compound & symmetry & system & theory & remark & result \\
\hline
Sc$_{2}$InN$_{3}$ & P$\bar{3}$m1 & - & r2SCAN meta-GGA & - & calculated lowest direct bandgap 2.499 eV \\
YCuZn$_{4}$ & R3m & - & SG4 & - & N(E) within ~0.2 eV of E$_{F}$ 0.493 states/eV per atom \\
SrCuBi & P$\bar{6}$m2 & - & HSE06 hybrid DFT & - & incompressibility 43 GPa \\
Zr$_{2}$Co$_{2}$Ag & Immm & +0.75% (001) biaxial strain & PET-OMat-S (machine-learned potential) & without LO-TO splitting & highest optical phonon frequency at Γ 259 1/cm \\
Zr$_{2}$SSe$_{2}$Te & Pm & under uniaxial strain of +0.8% in the [001] direction & HSE06+D3(BJ) & - & strain energy E$_{s}$ 0.506 meV/atom; axial stress under uniaxial loading (tensile positive) 0.860 GPa \\
PtLi$_{2}$Cu$_{4}$ & I4/mmm & - & DFT (PBEsol) & - & ρ(300 K) 7 μΩ-cm \\
MgCdZn$_{2}$TeSe$_{3}$ & Cm & - & DFT-LDA & - & calculated band gap 1.0 eV \\
Sn$_{3}$Si$_{2}$Ge & Imm2 & - & DFT-LDA & doubtful: it includes the strain energy of another functional's geometry & ΔH$_{f}$ 0.1 eV per atom \\